Computed values

Crystal	Space group	Case	experiment	Method	Result
Fe₂CoSn₃	Cmmm, #65	substitutional Pd impurity at the Co site (PdCo), 1 in every 6 substituted	-	PBEsol	ΔE_sub -0.3 eV
CdO	Pm-3n	(001) surface, 11.4 Å film	CdO (Fm-3m): mean surface energy 0.5 J/m² (rough surface enthalpy from heat of dissolution of powder, heat of solution calorimetry)	N12	surface formation energy 0.8 J/m2
Ga8Te3SeS4	P1	neutral S-on-Te antisite (site 3 of 3), 32-atom cell, from the pure elements	-	PET-MAD-S 1.6+D3(BJ) (machine-learned potential)	defect formation energy -0.8 eV
Cs₂CaSe₂	Ibam, #72	-	-	LDA	CBM effective mass 0.29 m₀